Simulation summary

Task: estimate the PBE result for WHf3Se5Te3 (P3m1).
Answer: density of states within about 0.4 eV of the Fermi energy 0.339 states/eV per atom

Task: estimate the AM05 result for the calcium iron selenide CaFe2Se4 (I4_1/amd).
Answer: density of states within about 0.4 eV of the Fermi energy 1.028 states/eV per atom and largest local magnetic moment (spin contribution) 1.803 μB

Task: estimate the LDA result for the strontium chromium nitride Sr3CrN3 (P6_3/m) (5 GPa).
Answer: density of states within about 0.4 eV of the Fermi energy 0.339 states/eV per atom

Task: estimate the PBE result for intermetallic Ir3AgCu4Al8 (Cm) ((100) in-plane biaxial strain of +0.5%).
Answer: density of states within about 0.4 eV of the Fermi energy 0.314 states/eV per atom, E(ε) − E(0) 0.563 meV per atom and average in-plane stress (tensile positive) 1.200 GPa